Formula	Symmetry	Case	Method	Remark	Result
pyrochlore Er$_{2}$Ti$_{2}$O$_{7}$	-	-	r2SCAN+U	-	formation energy -3.71 eV per atom
SiO$_{2}$	#167	interstitial Cu	r2SCAN, against HSE06's band edges	-	donor CTL below the CB minimum 1.41 eV; acceptor level above the VBM 6.17 eV; distance of the deepest charge transition level from the closer band edge 1.41 eV
Sc2VO5	Cmc21	-	r2SCAN+rVV10	-	formation energy -3.40 eV per atom
silver zinc aluminum oxide (AgZn$_{2}$AlO$_{4}$)	#31	-	r²SCAN	-	magnetic moment per atom 0.00 Bohr magnetons per atom
GaSi3C3N	Amm2	(010) surface	r²SCAN	-	surface energy γ 3.20 J/m²
HfTaP2	Pmmn	-	r²SCAN	-	average volume per atom 16.5 A^3/atom
Ca2Ag5	Ibam	-	r²SCAN	-	formation energy -0.21 eV per atom
YWSbO$_{6}$	#13	(001) face	r²SCAN	-	ionization potential (IP) 7.51 eV
niobium oxide (Nb$_{18}$O$_{19}$)	#123	(001) face	RPBE	-	N adsorption energy (RPBE) -1.96 eV
pyrochlore Y$_{2}$Ge$_{2}$O$_{7}$	-	-	HSE	-	computed E$_{g}$ 5.19 eV
Si$_{5}$As$_{3}$H	#164	-	HSE	-	computed E$_{g}$ 1.52 eV
scandium zirconium oxide (ScZr$_{2}$O$_{2}$)	#166	-	r²SCAN	-	formation energy -2.41 eV per atom
lithium barium antimonide (LiBaSb)	#194	-	HSE	-	computed minimum direct energy gap 1.46 eV; computed E$_{gap}$ with SO coupling 1.08 eV
titanium oxide (TiO$_{2}$)	#8	-	r²SCAN	-	magnetic moment per atom 0.00 Bohr magnetons per atom
RuSiTe	#14	(011) face	RPBE	-	H adsorption energy (RPBE) -0.15 eV
CsNi$_{3}$In$_{4}$ intermetallic	#166	-	r2SCAN+rVV10	-	ρ$_{calc}$ 6.92 g/cm³; decomposition energy (negative if stable) 28 meV per atom; cohesive energy 3.47 eV per atom; total DOS at the Fermi energy 0.68 per eV per atom
rubidium lithium cerium fluoride (Rb$_{2}$LiCeF$_{6}$)	#225	-	r2SCAN+U	the magnetic order is undecided	magnetic moment per atom 0.10 Bohr magnetons per atom
molybdenum zinc silicide (Mo$_{3}$ZnSi$_{5}$)	#107	-	r²SCAN	-	formation energy -0.27 eV per atom
Ba$_{3}$CaAl$_{8}$ intermetallic	#51	-	r²SCAN	-	ρ$_{calc}$ 3.54 g/cm³; decomposition energy (negative if stable) 28 meV per atom; cohesive energy 3.36 eV per atom; total DOS at the Fermi energy 0.13 per eV per atom
Be$_{3}$TeSe$_{2}$	#36	-	r2SCAN+rVV10	-	effective electron mass m$_{n}$* in the direction of lowest mass 0.32 m₀; largest principal value of the conduction-band effective mass tensor 0.54 m₀; vertical energy gap from the conduction band edge to the next band up 0.02 eV; smallest splitting between the lowest and next conduction bands near the conduction band minimum 0.01 eV; energy separation between the CBM and the opposite-spin conduction band edge 0.00 eV; m$_{h}$* along the lightest direction 0.51 m₀
Bi2MoO5Cl2	C2/m	-	r2SCAN+D4	-	magnetic moment per atom 0.00 Bohr magnetons per atom
Pb$_{2}$Al$_{6}$SnSi$_{6}$O$_{24}$	#147	-	r²SCAN	-	static dielectric constant κ 16.5
rubidium potassium selenide (RbKSe$_{2}$)	#189	-	HSE	-	computed E$_{g}$ 1.85 eV
lithium bismuth oxide (LiBiO$_{3}$)	#161	element: O	r²SCAN	-	energy to create one oxygen vacancy on a crystal facet -1.02 eV
Bi$_{3}$MnGe$_{2}$O$_{11}$	#48	-	r²SCAN	-	average volume per atom 11.2 A^3/atom
hafnium iron phosphide (HfFeP)	#62	-	r²SCAN	-	modulus of rigidity (G) 109 GPa; Young's modulus 269 GPa
Ca$_{12}$Bi$_{8}$Sc$_{11}$NbS$_{16}$	#164	(01-12) face	r²SCAN	on the Ca6Bi4Sc3NbS8 side of (01−12), next to Nb	r2SCAN final-state (FS) energy of H$_{2}$ split into neighbouring adsorbates 0.04 eV
In$_{3}$SbSe$_{3}$	#6	-	G₀W₀@r2SCAN (with r2SCAN's spin-orbit coupling added)	-	computed direct QP gap (G₀W₀+SOC) 1.19 eV; computed ΔE$_{g}$ (direct minus fundamental, SOC-corrected G0W0) 0.00 eV
orthorhombic LaInO$_{3}$	-	-	r2SCAN+rVV10	-	ρ$_{calc}$ 7.54 g/cm³; decomposition energy (negative if stable) 91 meV per atom; cohesive energy 5.86 eV per atom
gold bismuth antimonide (Au$_{5}$Bi$_{2}$Sb$_{4}$)	#15	-	r2SCAN+D4	-	ρ$_{calc}$ 11.37 g/cm³; decomposition energy (negative if stable) 52 meV per atom; total DOS at the Fermi energy 0.41 per eV per atom
copper nickel oxide (Cu$_{13}$NiO$_{8}$)	#8	-	r²SCAN	-	computed E$_{g}$ 0.00 eV
Pt$_{3}$Cu$_{2}$Ga$_{2}$ intermetallic	#72	(110) face	r²SCAN	-	electron work function 4.53 eV